Simulation summary

interstitial C at the asymmetric 35.4° grain boundary (1 -4 1)/(-11 -4 5) (Σ27) in bcc Mo, site ranked 28 of 67 from the most stable by a learned potential, 0.79 solute atoms per nm²
functional: r²SCAN + Landauer transport
remark: this method missed its lab check on pure metals' clean boundaries
impurity-induced excess boundary resistance (resistance × area): 0.020 fΩ m²
RA: 0.964 fΩ m²
mean reflection coefficient for electrons arriving from the (1 -4 1) grain: 54.4 %
mean reflection coefficient for electrons arriving from the (-11 -4 5) grain: 53.7 %
Landauer G/A: 0.5604 ×10¹⁵ S/m²

W at a (11-22)[1-100] STGB in hcp Ru, substituting for Ru, 1.06 solute atoms per nm²
functional: r²SCAN + Landauer transport
remark: this method missed its lab check on pure metals' clean boundaries; may not be converged
impurity-induced excess boundary resistance (resistance × area): 0.039 fΩ m²
RA: 0.431 fΩ m²
average probability of electron reflection: 42.0 %
Landauer G/A: 0.9747 ×10¹⁵ S/m²

sulfur impurity at the Σ5 (310)[001] symmetric tilt boundary in fcc copper, substituting for Cu, 4.95 solute atoms per nm²
functional: PBEsol + Landauer transport
remark: the same calculation in r2SCAN missed its lab check on pure metals' clean boundaries; the solute changed the boundary's structure
impurity-induced excess boundary resistance (resistance × area): 0.466 fΩ m²
RA: 0.617 fΩ m²
average probability of electron reflection: 41.5 %
Landauer G/A: 0.6717 ×10¹⁵ S/m²

Ta at the Σ11 (113)[1-10] symmetric tilt grain boundary in fcc Ir, substituting for Ir, 8.16 solute atoms per nm²
functional: LAK + Landauer transport
remark: the same calculation in r2SCAN missed its lab check on pure metals' clean boundaries; may not be converged
impurity-induced excess boundary resistance (resistance × area): 0.725 fΩ m²
RA: 1.02 fΩ m²
average probability of electron reflection: 67.2 %
Landauer G/A: 0.6570 ×10¹⁵ S/m²